{"compound": "Ni3GeSi", "space_group": "P-6m2", "system": "(11-20) surface, 11.4 Å thin film", "method": "LDA", "work function [eV]": 5.16}